According to r2SCAN molecular dynamics, a recoiling O atom in Si2N2O (sinoite structure, axes c < b < a, bonded to 2 Si, 200-atom cell at 0 K, kicked along [-0.18 0.26 1], 61° from pointing at a bonded neighbour, on a line that passes 1.3 Å from the N atom 2.5 Å ahead, one trajectory after a recoil of 18.8 eV) has a number of N lattice sites left unoccupied of 0.00, a number of O lattice sites left unoccupied of 1, a number of Si lattice sites left unoccupied of 0.00, a number of displaced atoms remaining (interstitial, off-site or antisite) of 2, a like-atom replacement count of 0.00 and a final PKA distance d_final from its starting site of 2.3 Å.